HSE06 run on Ca2Lu2O5 (P4/mmm) finished: formation energy = -3.0 eV per atom
rev-vdW-DF2 run on Ti2MoS4Se2 (P-3m1, No. 164) finished: formation energy = -1.1 eV per atom
r²SCAN run on Au4Pt3 (Imm2), on the lattice of Ru4Pt3 finished: density of states within about 0.2 eV of the Fermi level = 0.596 states/eV per atom
r²SCAN run on vanadium aluminium carbide MAX phase (P63/mmc, No. 194), +2.25% (10-10) biaxial strain, out-of-plane dimension fixed finished: mean distance to the nearest neighbour = 2.210 Å, shortest distance from V to its first shell of neighbours = 2.018 Å, longest distance from V to its first shell of neighbours = 2.035 Å
r²SCAN+rVV10 run on RhCu4Al5 (C2/m), +3% biaxial strain in the (010) plane finished: density of states within about 0.2 eV of the Fermi level = 0.274 states/eV per atom, energy relative to the unstrained cell = 20.14 meV/atom, mean in-plane stress, positive in tension = 7.209 GPa
r²SCAN run on PtSc6Se2 (P-62m, No. 189) finished: calculated band gap = 0.0 eV
PBEsol run on CaZn2Ga (R-3m) finished: formation energy = -0.2 eV per atom
r²SCAN+D3(BJ) run on GaInTeS (Pm, No. 6), Pm-ordered, unlike-pair fraction 0% finished: volume = 29 Å³ per atom
GW (G₀W₀@HSE06) run on CdSnSe2 (P3m1, No. 156) finished: calculated band gap = 1.0 eV
GW (G₀W₀@HSE06) run on AgGaS2 (silver gallium disulfide) (P3m1, No. 156), +3% strain along [11-20], no Poisson relaxation finished: calculated band gap = 1.7 eV [experiment: unstrained AgGaS2 (chalcopyrite, I-42d): band gap 2.6 eV (direct, approximate)]
r²SCAN run on Li2RbTlTe2 (P4mm, No. 99), cell parameters taken from CsRbLi2Te2 finished: elastic constant C33 = 13.77 GPa, elastic constant C44 = 1.26 GPa, Poisson's ratio (Hill average) = 0.291
r²SCAN run on AlOs8 (I4/mmm, No. 139) finished: density of states within about 0.2 eV of the Fermi level = 1.075 states/eV per atom